{"compound": "dicalcium cuprate", "space_group": "Immm, #71", "system": "+0.5% uniaxial strain parallel to [001]", "method": "PBEsol+DMFT", "largest lasting moment of a d shell in the paramagnet [μB]": 0.753, "largest instantaneous moment of a d shell [μB]": 0.906}
{"compound": "Pd6In3Hf2Ga", "space_group": "Cmmm, #65", "method": "PBEsol+DMFT", "largest lasting moment of a d shell in the paramagnet [μB]": 0.012, "largest instantaneous moment of a d shell [μB]": 0.760, "mass enhancement of the quasiparticles": 1.010}
{"compound": "LaPdAs2", "space_group": "R-3m, #166", "method": "PBEsol+DMFT", "largest lasting moment of a d shell in the paramagnet [μB]": 0.025, "largest instantaneous moment of a d shell [μB]": 0.804, "mass enhancement of the quasiparticles": 1.013}
{"compound": "LiVSe3", "space_group": "Cm, #8", "method": "PBEsol+DMFT", "largest lasting moment of a d shell in the paramagnet [μB]": 0.000, "largest instantaneous moment of a d shell [μB]": 1.743}
{"compound": "Ni5Al2", "space_group": "R-3m, #166", "method": "PBEsol+DMFT", "largest lasting moment of a d shell in the paramagnet [μB]": 0.154, "largest instantaneous moment of a d shell [μB]": 1.017, "mass enhancement of the quasiparticles": 1.498}
{"compound": "manganese diboride", "space_group": "Cmmm, #65", "method": "PBEsol+DMFT", "remark": "not the ground state", "largest lasting moment of a d shell in the paramagnet [μB]": 1.883, "largest instantaneous moment of a d shell [μB]": 2.549}
{"compound": "CaCuRuGe2", "space_group": "I-4m2, #119", "method": "PBEsol+DMFT", "largest lasting moment of a d shell in the paramagnet [μB]": 0.138, "largest instantaneous moment of a d shell [μB]": 1.444, "mass enhancement of the quasiparticles": 1.107}
{"compound": "ScCo3B", "space_group": "Pm-3m", "method": "PBEsol+DMFT", "largest lasting moment of a d shell in the paramagnet [μB]": 0.292, "largest instantaneous moment of a d shell [μB]": 1.419, "mass enhancement of the quasiparticles": 1.726}
{"compound": "La3CuNi", "space_group": "Cmcm, #63", "method": "PBEsol+DMFT", "largest lasting moment of a d shell in the paramagnet [μB]": 0.113, "largest instantaneous moment of a d shell [μB]": 1.035, "mass enhancement of the quasiparticles": 1.092}
{"compound": "TiTa2CN2", "space_group": "P-3m1, #164", "method": "PBEsol+DMFT", "largest lasting moment of a d shell in the paramagnet [μB]": 0.130, "largest instantaneous moment of a d shell [μB]": 1.430, "mass enhancement of the quasiparticles": 1.112}
{"compound": "Pt3Rh", "space_group": "Pm-3m", "method": "PBEsol+DMFT", "largest lasting moment of a d shell in the paramagnet [μB]": 0.251, "largest instantaneous moment of a d shell [μB]": 1.298, "mass enhancement of the quasiparticles": 1.100}
{"compound": "MgNiP", "space_group": "P63/mmc, #194", "method": "PBEsol+DMFT", "largest lasting moment of a d shell in the paramagnet [μB]": 0.068, "largest instantaneous moment of a d shell [μB]": 0.940, "mass enhancement of the quasiparticles": 1.195}